Task: estimate the rMS-RPBEl result for InNbO4 (Pnc2).
Answer: calculated E_gap 3.55 eV